First-principles data

At the DFT (PBEsol) level, MgPd₅Te₄ (C2, #5) shows a bulk elastic modulus of 80 GPa.